r2SCAN gives Pd3RhSi4 (space group #6) a R at λ = 450 nm of 48 %, a R at λ = 550 nm of 45 %, a R at λ = 633 nm of 46 % and a R at λ = 650 nm of 46 %.
r²SCAN+rVV10 gives C6H6O2S (space group P21/c) a linear pressure coefficient of E_g of -99.3 meV/GPa, a theoretical volume deformation potential of the band gap a_V of 1.35 eV, a theoretical direct band gap deformation potential ∂E_g,dir/∂ln V of 1.16 eV and an incompressibility K of 13.6 GPa.
r2SCAN predicts that RuFeMg2P2 (space group #72) has an average Bader volume per Mg atom of 6.0 Å3, an average Bader volume per Fe atom of 12.0 Å3, an average Bader volume per Ru atom of 17.5 Å3 and an average Bader volume per P atom of 23.8 Å3.
r2SCAN gives Zr4C2BiAs (space group #187) an interband imaginary permittivity ε″ at 0.5 eV of 51, an interband imaginary permittivity ε″ at 0.75 eV of 43, an interband imaginary permittivity ε″ at 1 eV of 46, an interband imaginary permittivity ε″ at 1.25 eV of 33, an interband imaginary permittivity ε″ at 1.5 eV of 24 and an interband imaginary permittivity ε″ at 2 eV of 16.
r2SCAN predicts that Mg3Ag8 (space group C2/m) has a DOS at the Fermi level of 0.28 per eV per atom.
r²SCAN+rVV10 gives PtTe2 (space group #186) (remark: metallic, and in good metals electrons carry most of the heat) a B/G of 2.04, a v_l of 2.85 km s⁻¹, a transverse wave speed c_T of 1.55 km s⁻¹, an average sound velocity of 1.73 km s⁻¹, a Debye characteristic temperature of 173 K and a glass limit of κ_lat of 0.37 W/m·K.
r2SCAN predicts that TiAl4La4SrO15 (space group #65) has an energy offset between the first and second valence bands of 0.00 eV.
r²SCAN+rVV10 gives C12H13ClN2O3 (space group #4) a ⟨q_Bader⟩(C) of 0.19 e, a ⟨q_Bader⟩(H) of 0.04 e, a ⟨q_Bader⟩(O) of -0.67 e, a ⟨q_Bader⟩(N) of -0.30 e and a ⟨q_Bader⟩(Cl) of -0.09 e.
r2SCAN gives AlZn2Ni9 (space group #123) a magnetic moment per atom of 0.32 Bohr magnetons per atom.
r²SCAN shifted to the HSE06 gap gives TiNa2S3 (space group #12) a refractive index at 589 nm normal to the ab plane of 2.84, an index of refraction along b at a wavelength of 589 nm of 3.37 and a refractive index n_a at 589 nm of 3.50.
r2SCAN predicts that Ba2IrO4 (space group P4/mmm) has a CBM effective mass of 11.00 mₑ.
r2SCAN gives Ta8Rh (space group I4/mmm) a ⟨q_Bader⟩(Ta) of 0.18 e and a ⟨q_Bader⟩(Rh) of -1.40 e.